Simulation summary

According to PBE0-D3(BJ)//ωB97X-D3(BJ), gaseous W(CO)(PH3) (name: carbonyl(phosphine)tungsten) has an electronic energy of the quintet relative to the triplet of 0.20 eV.
At the DD-PBE0 level, interstitial O in amorphous In-Zn oxide (In:Zn = 5:1) (at a site where it rests at charge 0 as a peroxide ion, with O bonded to In at 2.19 Å, In at 2.26 Å, In at 2.37 Å, and O bonded to In at 2.18 Å, Zn at 2.20 Å, In at 2.23 Å) (remark: a learned potential made the glass; not checked against measurements, and a related check on crystals missed; a single hole may be bound too weakly; one site in one model; a lower form of another sort isn't counted) shows an effective correlation energy U of -0.83 eV.